Calculated properties

r2SCAN+U shifted to the HSE06 gap gives Ni2Co(PO4)2 (space group P21) a refractive index at long wavelengths of 1.76, an electronic permittivity of 3.09, a refractive index at 589 nm of 1.78, a birefringence at long wavelengths of 0.061, a birefringence at 589 nm of 0.065 and a Abbe number of 50.
r2SCAN+rVV10 shifted to the HSE06 gap predicts that C8H14NO7V (space group P-1, no. 2) has a refractive index at long wavelengths of 1.72, an electronic permittivity of 2.94, a refractive index at 589 nm of 1.76, a birefringence at long wavelengths of 0.209, a birefringence at 589 nm of 0.271 and a Abbe number of 17.
r2SCAN shifted to the HSE06 gap gives K2CaHgF6 (space group P21/c) a refractive index at long wavelengths of 1.49, an electronic permittivity of 2.21, a refractive index at 589 nm of 1.50, a birefringence at long wavelengths of 0.001, a birefringence at 589 nm of 0.001 and a Abbe number of 64.
r2SCAN+rVV10 shifted to the HSE06 gap predicts that PdGeSeS2 (space group C2/m, no. 12) has a refractive index at long wavelengths of 2.81, an electronic permittivity of 7.90, a refractive index at 589 nm of 3.20, a birefringence at long wavelengths of 0.453, a birefringence at 589 nm of 0.582 and an onset of direct absorption at 1 per μm of 2.36 eV.